Computed values

1. tetragonal AgKLiS4Sb in P-42_1m: r2SCAN+rVV10 G 14 GPa, E 38 GPa
2. orthorhombic B5CaF3O7 in Cmc2_1: HSE06 theoretical smallest valence-to-conduction band separation at the same k-point 8.78 eV
3. orthorhombic La15MoO16S8Se4 in Pmm2: r2SCANh theoretical energy band gap 1.88 eV
4. hexagonal N4Na6W in P6_3mc: r2SCANh average volume per atom 14.6 A^3/atom
5. trigonal Al3S6Y in P-31c: r2SCAN net magnetization 0.00 Bohr magnetons per atom
6. orthorhombic O6Ra4Ti in Cmcm: r2SCAN average volume per atom 19.1 A^3/atom
7. triclinic Ba3O19V6 in P1: r2SCAN average volume per atom 15.3 A^3/atom
8. Al15CrN16 in P3m1: r2SCAN ρ_calc 3.37 g/cm^3, E_compound − E_competing phases 57 meV/atom, cohesive energy per atom 5.71 eV atom⁻¹